Calculated properties

When Sc2Cu2Ge3 (space group Cmcm, orthorhombic) is calculated with DFT (r2SCAN), the E_form is -0.57 eV/atom.

We ran DFT (r2SCAN) on K2EuNb6Cl18 (space group R-3, rhombohedral) and found that its E above hull is 0.0 meV/atom, its atomization energy per atom is 4.25 eV/atom and its crystal density is 3.58 g/cm3.

When CsCuPuSe3 (space group Cmcm, orthorhombic) is calculated with r²SCAN+rVV10, the effective hole mass along the crystallographic c axis is 0.95 mₑ and the a-axis hole effective mass is 6.1 mₑ.

We ran r²SCAN+rVV10 on C17H14BrFO2S (space group P-1, triclinic) and found that its E above hull is 232 meV/atom, its atomization energy per atom is 5.00 eV/atom and its crystal density is 1.76 g/cm3.

We ran DFT (r2SCAN) on Y3Ir2In (space group P4/mmm, tetragonal) and found that its yttrium 4d density of states at the Fermi energy per eV per yttrium atom is 0.29, its iridium 5d density of states at the Fermi energy per eV per iridium atom is 0.49, its indium 5s density of states at the Fermi energy per eV per indium atom is 0.045 and its indium 5p density of states at the Fermi energy per eV per indium atom is 0.36.

When YRh4ZnAl2 (space group P4/mmm, tetragonal) is calculated with DFT (r2SCAN), the reflectivity at 450 nm is 44 %, the reflectivity at 550 nm is 53 %, the reflectivity at 633 nm is 52 % and the reflectivity at 650 nm is 51 %.

When CrCo2Ru (space group P4/mmm, tetragonal) is calculated with DFT (r2SCAN), the real permittivity ε′ at 633 nm is 7.5 and the dielectric loss factor ε″ at 633 nm wavelength is 48.

We ran DFT (r2SCAN) on KCu2Mg2V3O12 (space group C2/c, monoclinic) and found that its E above hull is 17 meV/atom, its atomization energy per atom is 5.32 eV/atom and its crystal density is 3.80 g/cm3.

We ran r²SCAN+rVV10 on C4H12GaNO (space group P21/c, monoclinic) and found that its modulus of the gallium nuclear quadrupole coupling e²Qq/h is 74.7 MHz, its highest-frequency Ga NQR line is 39.9 MHz, its main component Vzz of the EFG tensor at O is 25.8 ×10²¹ V/m², its (Vxx − Vyy)/Vzz at the O site is 0.29, its modulus of the oxygen nuclear quadrupole coupling e²Qq/h is 16.0 MHz and its highest-frequency O NQR line is 4.71 MHz.

When Na3MnTi2Te6 (space group C2/m) is calculated with r²SCAN+rVV10, the absolute value of the spin moment μS at the Mn site (SOC included) is 4.37 μB, the absolute value of the spin moment μS at the Ti site (SOC included) is 0.68 μB and the total spin mag. moment incl. SO coupling is 6.02 μB per formula unit.

When BaRhSn (space group P21/c, monoclinic) is calculated with DFT (r2SCAN), the electronic DOS at the Fermi energy is 0.51 per eV per atom.

We ran r²SCAN shifted to the HSE06 gap on NaLiRuO3 (space group C2/m) and found that its n(589 nm) nearly ⊥ ab is 2.17, its RI at 589 nm (along b) is 2.86 and its 589 nm refractive index along an indicatrix axis inclined at 9° to a is 4.02.